First-principles data

compound; space group; case; method; remark; result
Li4Cl3Br; #221; -; HSE06+BSE; -; "binding energy Eb of the lowest-energy direct exciton 0.732 eV; excitation energy of the lowest-lying bright excitonic state 6.593 eV; n at 589 nm including e–h interaction 1.921"
W2IrRu; #139; -; hybrid DFT (HSE06); -; wavenumber of the lowest-lying optical phonon at the Brillouin zone centre (negative if imaginary) 129.6 cm^-1
MgHgZn2Te4; #156; -2% biaxial strain in the (0001) plane; PET-OMat-S (machine-learned potential); -; atomic volume 31.7 Å³/atom
In2SiSTe2; P3m1; -; DFT (LDA); doubtful: it relaxed to a cell whose proportions differ from the given one's by over 8%; density of states within about 0.2 eV of the Fermi energy 0.450 states/eV per atom
FeCoNiPt; Pmmm; -; HSE12s; -; "density of states within about 0.4 eV of the Fermi energy 0.272 states/eV per atom; DOS spin polarization near EF -31.16 %; maximum local spin moment 3.652 μ_B"
NiCuIn4; #123; -; TM; -; density of states within about 0.2 eV of the Fermi energy 0.345 states/eV per atom
Cs3RbTe2; #115; -0.75% biaxial strain in the (001) plane; DFT (r2SCAN); -; theoretical band-gap energy 2.13 eV
Hf2Mo; #123; -; DFT (r2SCAN); -; theoretical band-gap energy 0.00 eV
KAgSe; #129; +5.4% shear strain between [001] and [110]; r2SCAN+D3(BJ); -; theoretical band-gap energy 0.98 eV
LuAP; #74; -; LAK; -; theoretical band-gap energy 5.32 eV
MgCdZn4S6; #25; -; DD-RSH-CAM; -; theoretical Eg^dir 3.768 eV
Na2YCuI5Br; #1; -; DFT-PBEsol; -; K0 13 GPa
WVS3Te; #156; -; rVV10; -; "ρ_calc 6.295 g/cm³; average distance from each atom to its closest neighbor 2.466 Å; unit cell dimension a 3.305 Å; lattice constant c 12.79 Å; ⟨d⟩ from the W site to its 6 NNs 2.462 Å"
Sn3GeSi; R3m; +3.6% shear strain between [1-100] and [0001]; HISS; -; "theoretical Eg^dir 0.262 eV; E_strained − E_unstrained 4.310 meV per atom; shear stress σs 1.310 GPa"
Cs2Li2SeTe; #99; -; PET-OMAD-S (machine-learned potential); -; "wavenumber of the lowest-lying optical phonon at the Brillouin zone centre (negative if imaginary) 54.46 cm^-1; isotropic average of the lattice thermal conductivity tensor at 300 K 0.899 W m⁻¹ K⁻¹; in-plane (⊥ c) lattice thermal conductivity at 300 K 1.099 W m⁻¹ K⁻¹; lattice thermal conductivity parallel to c (300 K) 0.500 W m⁻¹ K⁻¹; average lattice thermal conductivity of the isotopically pure crystal at 300 K 0.904 W m⁻¹ K⁻¹"
AgHS; #39; -0.75% biaxial strain in the (100) plane; GW (G₀W₀@PBEsol); -; theoretical band-gap energy 3.13 eV